{"formula": "AuAl2", "sg": "Fm-3m", "case": "free-standing 2.9 nm thick (100) film, 19 atomic layers, both faces Al-terminated, 300 K, current along [001]", "xc": "PBEsol + non-self-consistent spin-orbit coupling on rescaled r²SCAN geometries", "remark": "not checked against measurements", "width-normalised ballistic conductance for a chemical potential shift of -0.2 eV [G₀/nm]": 22.4, "width-normalised ballistic conductance for a chemical potential shift of -0.1 eV [G₀/nm]": 21.9, "width-normalised ballistic conductance for a chemical potential shift of +0.1 eV [G₀/nm]": 22.5, "width-normalised ballistic conductance for a chemical potential shift of +0.2 eV [G₀/nm]": 21.2}